Q: What does HSE06 hybrid DFT give for a monoclinic Pd₄AuIn(100) slab (C2/m) (16.8 Å thick layer) (remark: doubtful)?
A: The density of states within about 0.2 eV of the Fermi level is 0.299 states/eV per atom.

Q: What does DFT (PBEsol) give for rhombohedral Be₆NiZn (R-3m)?
A: The density of states within about 0.2 eV of the Fermi level is 0.192 states/eV per atom.

Task: estimate the optB88-vdW result for the (10-10) surface of Mo3Co3Al2 (R32) (4.0 Å film).
Answer: density of states within about 0.2 eV of the Fermi level 1.254 states/eV per atom

Q: What does optB88-vdW give for an orthorhombic BaSrGe₃(100) slab (Cmcm) (9.7 Å thick layer)?
A: The density of states within about 0.2 eV of the Fermi level is 0.462 states/eV per atom.

Task: estimate the r2SCAN+rVV10 result for a rhombohedral SrAg₂Zn(11-20) slab (R3m) (6.8 Å thick layer) (remark: doubtful: the cells may differ in a second way, such as a distortion that only some of them made, so their differences needn't come from the stated change).
Answer: density of states within about 0.2 eV of the Fermi level 0.480 states/eV per atom

Q: What does r2SCAN meta-GGA give for LaPb (I41/amd)?
A: The density of states within about 0.2 eV of the Fermi level is 0.644 states/eV per atom and the mean Fermi velocity is 5.037 10⁵ m/s.

Q: What does vdW-DF-cx give for an orthorhombic Ta₃Mo₂Rh(010) slab (Cmmm) (13.4 Å thick layer)?
A: The density of states within about 0.2 eV of the Fermi level is 0.874 states/eV per atom.

Task: estimate the r2SCAN+SOC result for a monoclinic Hf₅CN₄(110) slab (C2/m) (9.1 Å thick layer).
Answer: density of states within about 0.2 eV of the Fermi level 0.319 states/eV per atom

Task: estimate the r2SCAN+SOC result for a monoclinic Au₅Zn₂Al₂(001) slab (C2/m) (20.7 Å thick layer).
Answer: density of states within about 0.2 eV of the Fermi level 0.247 states/eV per atom

Q: What does rev-vdW-DF2 give for a tetragonal HfTa₃WC₅(110) slab (I4mm) (8.9 Å thick layer)?
A: The density of states within about 0.2 eV of the Fermi level is 0.329 states/eV per atom.

Q: What does r2SCAN meta-GGA give for the (001) surface of TiNiAl2 (Cmcm) (15.6 Å film)?
A: The density of states within about 0.2 eV of the Fermi level is 0.660 states/eV per atom.

Task: estimate the SG4 result for a tetragonal SrAuP(100) slab (I4₁md) (8.5 Å thick layer).
Answer: density of states within about 0.2 eV of the Fermi level 0.383 states/eV per atom

Q: What does rMGGAC give for the (110) surface of L10 CoNi (P4/mmm) (8.6 Å film)?
A: The density of states within about 0.2 eV of the Fermi level is 0.834 states/eV per atom, the spin polarisation near the Fermi level is -70.09 % and the largest spin moment on one atom is 2.143 μB.

Q: What does HSE06 hybrid DFT give for IrCoPtAl (P4mm)?
A: The density of states within about 0.2 eV of the Fermi level is 0.312 states/eV per atom, the spin polarisation near the Fermi level is -14.91 % and the largest spin moment on one atom is 2.375 μB.

Q: What does HSE06 hybrid DFT give for an orthorhombic Ti₅In(010) slab (Cmmm) (12.5 Å thick layer)?
A: The density of states within about 0.2 eV of the Fermi level is 1.005 states/eV per atom.

Q: What does HSEsol give for an orthorhombic Ba₂SrAg(100) slab (Pnma) (8.5 Å thick layer)?
A: The density of states within about 0.2 eV of the Fermi level is 1.021 states/eV per atom.